Task: estimate the GGA-PBE result for monoclinic GeWO5 (space group No. 6) (under an applied pressure of 12 GPa).
Answer: density of states within about 0.2 eV of the Fermi level 0.124 states/eV per atom

Task: estimate the B3LYP result for CuHFCl (space group R3m).
Answer: calculated smallest direct gap 3.172 eV